Calculated properties

## Al-substituting Mn at the [001] symmetric tilt Σ5 (310) grain boundary in CsCl-type IrAl, substitutional at an Al site 2.0 Å from the GB plane, one solute per 0.85 nm²
r2SCAN results
remark: not checked against measurements
E_seg vs. substitutional solute in bulk IrAl (E_seg < 0: segregation favored): 0.20 eV